formula & space group & system & functional & remark & defect formation enthalpy ΔH$_{f}$ [eV] \\
\hline
Cd$_{3}$Zn$_{4}$S$_{4}$Se$_{3}$ & No. 160 & neutral oxygen interstitial, 42-atom supercell, referenced to the pure elements & HSE06 & doubtful: it includes the strain energy of another functional's geometry & 0.66 \\
CaMg$_{4}$Ir & No. 51 & neutral calcium-on-iridium antisite defect, 24-atom supercell, referenced to the pure elements & mBEEF & doubtful: it includes the strain energy of another functional's geometry & 3.48 \\
Rb$_{2}$Mn$_{3}$Se$_{4}$ & No. 72 & neutral manganese-on-rubidium antisite defect, 36-atom supercell, referenced to the pure elements & TM & not the ground state; doubtful: it includes the strain energy of another functional's geometry & 2.53 \\
Sr$_{2}$Ir$_{3}$AgGa$_{4}$ & No. 115 & neutral vacancy on the iridium sublattice (4-fold site), 30-atom supercell, referenced to the pure elements & HSE06 & doubtful: it includes the strain energy of another functional's geometry & 1.13 \\
La2Pd4As3P & P-4m2 & neutral Pd vacancy (site 3 of 3), 40-atom cell, from the pure elements & optB88-vdW & doubtful: it includes the strain energy of another functional's geometry & 1.02 \\
WPO$_{4}$F & No. 15 & neutral vacancy on the fluorine sublattice, 28-atom supercell, referenced to the pure elements & r²SCAN+rVV10 & - & 1.85 \\
VPtS$_{4}$ & No. 12 & neutral vacancy on the sulfur sublattice (next to 2 Pt and 1 V), 36-atom supercell, referenced to the pure elements & HSE06+D3(BJ) & doubtful: it includes the strain energy of another functional's geometry & 1.64 \\
La4Cu3S4O4 & Fmm2 & neutral O vacancy (site 2 of 2), 30-atom cell, from the pure elements & MACE-MPA-0 (machine-learned potential) & - & 3.37 \\
Sr$_{2}$Ag$_{3}$GaAl$_{4}$ & No. 115 & neutral gallium self-interstitial, 30-atom supercell, referenced to the pure elements & HSE06 & doubtful: it includes the strain energy of another functional's geometry & 0.95 \\
PdNi$_{7}$GeSi$_{7}$ & No. 6 & neutral vacancy on the silicon sublattice (site 3 of 7), 32-atom supercell, referenced to the pure elements & PBEsol & - & 2.12 \\
In$_{6}$P$_{2}$As$_{3}$Sb & No. 1 & neutral vacancy on the indium sublattice (site 3 of 6), 24-atom supercell, referenced to the pure elements & PET-OMat-S+D3(BJ) (machine-learned potential) & - & 1.84 \\
Ag$_{2}$HgBr$_{4}$ & No. 121 & neutral vacancy on the silver sublattice, 35-atom supercell, referenced to the pure elements & r²SCAN & - & 1.22 \\